Calculated properties

At the ωB97X-D3(BJ) level, gaseous CrCp2⁺ (quartet, cation of: bis(cyclopentadienyl)chromium) shows a central atom–ligand distance d(Cr–C) of 2.198 Å and a cyclopentadienyl–chromium–cyclopentadienyl angle of 180 degrees.
According to ωB97X-D3(BJ), the metathesis reaction CrO$_{2}$Cl$_{2}$ + Al(CH$_{3}$)$_{3}$ → CrO$_{2}$(CH$_{3}$)Cl + Al(CH$_{3}$)$_{2}$Cl in the gas phase (remark: a species has a lower, rearranged form) has a r(Cr–C) for the bond formed in the first product of 1.97 Å, a Mayer bond order of the new Cr-C bond in the first product of 1.06 and a Hirshfeld partial charge on the Cr atom of the first product of 0.70 e.